We ran r2SCAN on an ultrathin sheet of BiAsSeTe2 (on the lattice of BiInSeTe2) (remark: doubtful) and found that its electron affinity is 4.95 eV.